First-principles data

Task: estimate the optB88-vdW//r2SCAN+rVV10 result for AlCl3 adsorbed on amorphous Si3N4 with 4.3×10¹⁴ cm⁻² NH2 and 4.3×10¹⁴ cm⁻² NH (A = 1.16 nm² per cell) (remark: not checked against measurements; one patch of a glass that a learned potential made; the slab has a lower form).
Answer: molecular adsorption energy (negative if bound) -2.50 eV

Q: What does ωB97M-V//r2SCAN+rVV10 give for (1,3-cyclohexadiene)(p-cymene)ruthenium adsorbed on a full inhibitor layer of acetic acid (bound by AcOH + OH* → C2H3O2* + H2O; 0.7 per nm²) on methylated amorphous SiO2 (a model of SiOCH), with 2.8 Si-CH3 and 1.4 OH per nm² (1.45 nm² cell) (remark: not checked against measurements; one patch of a glass that a learned potential made; the slab may have a lower form)?
A: The molecular adsorption energy (negative if bound) is -0.89 eV.

Task: estimate the optB88-vdW//r2SCAN+rVV10 result for MoCl5 adsorbed on a full inhibitor layer of N,N-dimethylaniline (bound by PhNMe2 → C8H10N* + ½ H2; 2.0 per nm²), less one molecule per cell, on clean molybdenum (110) surface (A = 1.54 nm² per cell) (remark: not checked against measurements).
Answer: molecular adsorption energy (negative if bound) -6.14 eV

Task: estimate the r2SCAN+rVV10 result for bis(cyclopentadienyl)dihydridomolybdenum adsorbed on clean tungsten (110) surface (A = 1.13 nm² per cell) (remark: the adsorbed molecule has a nearly broken bond).
Answer: molecular adsorption energy (negative if bound) -5.46 eV

Q: What does rev-vdW-DF2//r2SCAN+rVV10 give for (1,3-cyclohexadiene)(p-cymene)ruthenium adsorbed on a full inhibitor layer of (dimethylamino)trimethylsilane (bound by SiMe3(NMe2) → SiC5H14N* + ½ H2; 1.9 per nm²), less one molecule per cell, on clean ruthenium (0001) surface (A = 1.57 nm² per cell) (remark: not checked against measurements)?
A: The molecular adsorption energy (negative if bound) is -1.56 eV.

Task: estimate the rev-vdW-DF2//r2SCAN+rVV10 result for tricarbonyl(trimethylenemethane)ruthenium adsorbed on a full inhibitor layer of benzotriazole (bound by benzotriazole → C6H4N3* + ½ H2; 4.7 per nm²), less one molecule per cell, on clean copper (111) surface (A = 1.48 nm² per cell) (remark: not checked against measurements).
Answer: molecular adsorption energy (negative if bound) -0.47 eV

Task: estimate the r2SCAN+rVV10 result for trichloro(cyclopentadienyl)hafnium adsorbed on a full inhibitor layer of bis(dimethylamino)dimethylsilane (bound by SiMe2(NMe2)2 + H* → SiC4H12N* + C2H7N; 1.7 per nm²) on non-crystalline HfO2 with 6.7 surface OH groups per square nanometer (A = 1.19 nm² per cell) (remark: not checked against measurements; one patch of a glass that a learned potential made).
Answer: molecular adsorption energy (negative if bound) -0.55 eV

Q: What does r2SCAN+rVV10 give for (1-ethyl-1,4-cyclohexadiene)(ethylbenzene)ruthenium adsorbed on a full inhibitor layer of pyridine (bound by pyridine → C5H4N* + ½ H2; 4.5 per nm²), less one molecule per cell, on clean TiN(100) (A = 1.78 nm² per cell) (remark: not checked against measurements; its electronic state is in doubt)?
A: The molecular adsorption energy (negative if bound) is -0.65 eV.